Compound; System; Theory; Remark; Result
RuCpEt(CO)2 adsorbed on TiN(111), with a full layer of O in the places of the next N, and H on one O in three; molecular adsorbate, areal density 1.08 nm⁻²; r2SCAN+rVV10; an idealized termination; "net charge of the adsorbed species by Bader partitioning 0.04 e; adsorption-induced work function change -0.47 eV"
the aqueous equilibrium [Zn(C4H4O6)(H2O)5] ⇌ [Zn(C4H4O6)(OH)(H2O)3]⁻ + H2O + H⁺; ligand, in any protonation state: L-tartrate; LC-ωPBE-D3(BJ)/SMD//B3LYP-D4 with no outer waters and a literature proton hydration energy; "the same calculation in ωB97M-V/SMD missed its lab check; the method's mean absolute error on like measurements is 4.1 log units"; ionisation constant pKa at 25 °C 11.6